Calculated properties

The ligand transfer F* + NbCl5 → Cl* + NbFCl4, which hands Cl to the added Al atom (originally bonded to 5 F) on alpha-AlF3 (01-12) slab with one surplus AlF3 formula unit on the surface (simulation cell with a 1.92 nm² cross-section parallel to the surface) was studied in rev-vdW-DF2//r2SCAN+rVV10 (remark: not checked against measurements), where its lowest bound-state energy found, referenced to the separated reactants equals -1.51 eV and its ΔE (most strongly bound state found → separated products) equals 1.60 eV.
Within PBEsol ΔSCF on r2SCAN+rVV10 geometries, a surface Ge atom (bonded to 3 Ge, and to Zr of the adsorbate; 0.3 Å below the adsorbate-free surface's top heavy atom) beside the adsorbed product of the step Zr(NMe2)4 → Zr(NMe2)3* + NMe2* on clean Ge(100)-p(2×2) surface with asymmetric dimers (areal coverage of 0.78 per square nanometer) (remark: its lab check passed, but had no case like this; a 3p hole stands in for the 3d one; the product may have lower forms) is found to have a BE(Ge 3d5/2) relative to E_vac of the surface prior to adsorption (single-line experimental calibration) of 33.55 eV and a Ge 3d5/2 BE shift from the substrate signal of -0.27 eV.